compound & symmetry & system & functional & result \\
\hline
Mg2ZnO3 & P-3m1 & -1.2% biaxial strain in the (0001) plane & rigid-ion Morse (force field) & energy relative to the unstrained structure 3.139 meV/atom; average in-plane stress (tensile positive) -4.565 GPa \\
GaSe & - & sheet, +2.25% biaxial strain in its plane & PBEsol & energy relative to the unstrained structure 7.907 meV/atom; average in-plane stress σ_2D (+ tensile, − compressive) 1.905 N/m \\